Computed values

Al2PAs (space group R3m) by GGA-PBEsol => calculated smallest direct gap 2.094 eV